Calculated properties

With DFT (r2SCAN), we obtain for the PdIn/AlGaN2 (000-1) interface an interface energy of 1.93 J/m^2.
Calculations on largely disordered IrTi on amorphous HfO2 with DFT (r2SCAN) (remark: a learned potential made the glass) yield a Φm,vac (separated metal slab) of 3.680 eV and an unrelaxed work of separation of 4.149 J/m^2.
Calculations on the Ti5Si3/Si (111) interface, with interfacial Sc with r2SCAN with HSE06 band edges (remark: this method failed its lab check) yield an n-SBH of 0.29 eV and a p-SBH of 0.83 eV.
Calculations on Fm-3m NiSi2(110) on Pm-3m LaAlO3(110) with r2SCAN+rVV10 (remark: this method failed a lab check: work of separation) yield an interface separation energy of 1.55 J/m^2.